DFT results

V4CrFe3 [#5]; DFT (LDA) (remark: doubtful: it includes the strain energy of another functional's geometry); alloy formation enthalpy from the Imma parent compounds VCr and VFe: -90.44 meV/atom
V2CrFe [#5]; RPA@PBEsol (remark: doubtful: it includes the strain energy of another functional's geometry); alloy formation enthalpy from the Imma parent compounds VCr and VFe: 6.372 meV/atom